Computed values

Q: What does PET-OMAD-S+D3(BJ) (machine-learned potential) give for monoclinic ordered SnS1.5Se0.5 [No. 6]?
A: The atomic volume is 21.7 Å^3/atom.

Task: estimate the DFT-PBEsol result for orthorhombic BiLiSeTe [No. 31] ([001] axis strained uniaxially by +2%).
Answer: distance from bismuth to the furthest atom in its first coordination sphere 3.547 Å and average transverse strain -0.345 %

Q: What does WC give for an atomically thin sheet of PdS6TaV?
A: The magnetic moment per atom is 0.21 μB/atom.

Task: estimate the WC result for tetragonal SbSn [No. 123] (remark: without LO-TO splitting).
Answer: highest-frequency Γ mode without LO–TO splitting 119 1/cm

Q: What does DFT-PBEsol give for rhombohedral ordered GaP0.4As0.6 [No. 160] ((0001)-plane biaxial strain: -4.5%, cell clamped out of plane)?
A: The hole eff. mass (directional harmonic avg.) is 0.179 m_e, the strain energy is 59.47 meV/atom and the ⟨σ_∥⟩ (tension positive) is -10.61 GPa.

Task: estimate the WC result for monoclinic O4SeV2 [No. 12] (external pressure of 6 GPa).
Answer: atomic volume 16.9 Å^3/atom

Task: estimate the DFT (r2SCAN) result for hexagonal Pt2Si (+3.6% strain along the [0001] axis, no transverse cell relaxation).
Answer: DOS near E_F (about ±0.2 eV) 0.209 states/eV per atom and uniaxial normal stress (compression negative) 7.993 GPa

Q: What does DFT-PBE give for L12 Pt3Sn ((110) in-plane biaxial strain of -0.75%)?
A: The DOS near E_F (about ±0.2 eV) is 0.292 states/eV per atom and the mean magnitude of the group velocity on the Fermi surface is 3.118 10⁵ m/s.